Simulation summary

According to HSE06-D3(BJ)//r²SCAN+rVV10 with a ωB97M-V cluster correction, the etch step (*Si)2(*SiH)SiBr + H2O(g) → (*Si)2SiBr(OH) + *SiH2 (H2O breaking the Si-Si dimer bond) on Si(100)(2×1) with two H atoms per dimer (one on each Si) (lateral cell size: 1.18 nm²) (remark: not checked against measurements) has a reactant adsorption energy (negative if bound) of -0.25 eV and an E(product) − E(separated reactants) of -0.90 eV.
At the r²SCAN+rVV10 level, PH3 on amorphous SiO2 with 2.1 trimethylsiloxy (OSiMe3) and 2.1 OH groups per nm² (undissociated, 0.69 molecules/nm²) (remark: one small patch, and a learned potential made the glass; the surface is metastable, as it has a lower form) shows a shortest adsorbate-surface P(ads)···O(surf) contact (non-bonded) of 3.38 Å and a largest change in P–H bond distance upon adsorption of -0.003 Å.